Task: estimate the HSE03 result for neutral copper in an interstitial position in LaCrF6 (space group Fm-3m) (periodic cell with 32 atoms).
Answer: calculated widest gap near the Fermi level 1.859 eV, calculated gap between filled and empty levels 1.370 eV, net spin moment of the cell 13 μB and largest spin moment on one atom 2.576 μB

Q: What does r²SCAN give for neutral hydrogen in an interstitial position in BeCd4SSe4 (space group R3m) (40-site supercell, all Δμ = 0 relative to the elemental phases)?
A: The formation energy is 2.2 eV.

Task: estimate the HSE06 result for the (11-20) surface of BaFeTeO6 (space group P312) (10.2 Å film).
Answer: calculated band gap 2.0 eV

Task: estimate the LDA result for Cd substituting for Pd (next to 4 Ag and 8 Pd) in Pd3Ag (space group Cmmm) (1 in 27) (remark: doubtful: it includes the strain energy of another functional's geometry).
Answer: substitution energy -1.1 eV